First-principles data

ScNiGe (space group Pnma)
functional: r2SCAN+rVV10
frequency of ⁴⁵Sc's highest NQR line: 0.69 MHz